Computed values

[r2SCAN] Cs4 Mg1 Sn8 Tl4 in No. 71: total magnetic moment per atom = 0.00 μB/atom
[r2SCAN+rVV10] CaSnP2 in I-42d: density = 3.49 g/cc, energy relative to competing phases = 143 meV/atom, E_coh = 3.80 eV atom⁻¹